| crystal | case | theory | remark | result |
|---|---|---|---|---|
| fifth transition state in the aqueous oxidation of the Ge-Si bond of Ge(OH)3-SiH3 (a cluster model of SiGe) by HO2⁻ | 3 further explicit waters, etchant at 1 mol/L, multistep oxidation; at this point: Ge-O forms, O-O breaks and 2 H transfers | ωB97M-V/SMD//B3LYP-D4 | - | q_IAO(central Ge) 0.86 e; IAO charge q(Si) of the leaving atom 1.02 e; Wiberg bond index (WBI) for the incipient Ge–O bond 0.28 |
| gas-phase reaction SiCl3I → SiCl3 + I | - | CCSD(T)//PBE0-D3(BJ) | - | bond dissociation enthalpy at 298 K 300.1 kJ mol⁻¹ |
| O-covered Mo(110) (0.50 ML, threefold sites, 2×1) | O atom (bonded to H, and to 3 Mo of the surface) of intact adsorbed OH, surface coverage 0.89 nm⁻² | PBEsol ΔSCF on r²SCAN+rVV10 geometries | - | O 1s core-level binding energy relative to EF (calibrated against one experimental peak) 532.25 eV |
| otherwise bare Si(001)-2×1 | band of the Ge-H stretch of GeH bonded to three Si (one mode per cell) at the reacting site before the step Cl* + H* → HCl(g) (at the two atoms of one dimer (Si-Cl and Ge-H)), 2.4 nm² surface cell | r²SCAN+rVV10 | not checked against measurements; this method's intensities are noisy on Si and Ge, and weak ones by twofold or more | out-of-plane IR intensity per cell 18 km/mol |